Calculated properties

With r²SCAN ΔSCF on r²SCAN+rVV10 geometries, we obtain for a surface Cu atom (bonded to H and 8 Cu, and to Si of the adsorbate; 0.1 Å above the adsorbate-free surface's top heavy atom) beside reacted SiH2Cl2 (split into ClH2Si (on Cu) and Cl (on Cu)) on adsorbate-free Cu (100) facet (θ = 0.99 nm⁻²) (remark: its lab check passed, but had no case like this; other products may be lower) a core-level Cu 2p3/2 binding energy (from the Fermi level, calibrated to one measured line) of 933.02 eV, a core-level Cu 2p3/2 binding-energy shift (relative to the substrate's own line) of 0.21 eV, an initial-state part of the Cu 2p3/2 shift (relative to the substrate's own line) of 0.14 eV and a final-state (screening) part of the Cu 2p3/2 shift (relative to the substrate's own line) of 0.07 eV.